Simulation summary

A neutral yttrium monovacancy in yttrium scandium nitride (YScN2) (space group R-3m) (28-atom cell) was studied in PBEsol (remark: doubtful: the moment doesn't fit the electron count, so bands are partly filled on this k-mesh), where its total spin magnetic moment of the cell equals 1.352 μ_B and its largest single-site spin moment (m_max) equals 0.175 μ_B.
Within r2SCAN+D3(BJ)-ATM, tantalum substituting for molybdenum in strontium calcium molybdenum oxide (Sr2CaMoO6) (space group P21/c) (1 in 4) is found to have a total spin magnetic moment of the cell of 1 μ_B and a largest single-site spin moment (m_max) of 0.194 μ_B.
Sodium substituting for calcium (site 3 of 3) in calcium zinc oxide (Ca5ZnO6) (space group C2/m) (1 in 20) was studied in r2SCAN+D4, where its total spin magnetic moment of the cell equals 1 μ_B and its largest single-site spin moment (m_max) equals 0.078 μ_B.
Within PBEsol, iron substituting for palladium in intermetallic PdIn (space group Pm-3m) (12.5% Fe) (remark: doubtful) is found to have a total spin magnetic moment of the cell of 1.818 μ_B.
Cr substituting for Si in MgSiO3 post-perovskite (space group Cmcm) (25% Cr) was studied in r2SCAN-L, where its total spin magnetic moment of the cell equals 2 μ_B and its largest single-site spin moment (m_max) equals 1.953 μ_B.
Tin substituting for aluminum in Rh2O3(II)-type Al2O3 (1 in 16) was studied in r2SCAN+D3(BJ) (remark: doubtful: the cell isn't fully relaxed), where its total spin magnetic moment of the cell equals 1 μ_B and its largest single-site spin moment (m_max) equals 0.222 μ_B.
Arsenic substituting for sulfur (site 3 of 5) in Mg3Cd3S5Te (space group Cm) (1 in 15) was studied in BLYP (remark: doubtful), where its total spin magnetic moment of the cell equals 0.002 μ_B and its largest single-site spin moment (m_max) equals 0.121 μ_B.
Within PBEsol, cadmium substituting for indium in titanium palladium indium antimonide (Ti2Pd2InSb) (space group Fdd2) (1 in 4) (remark: doubtful: the moment doesn't fit the electron count, so bands are partly filled on this k-mesh) is found to have a total spin magnetic moment of the cell of 0.518 μ_B and a largest single-site spin moment (m_max) of 0.097 μ_B.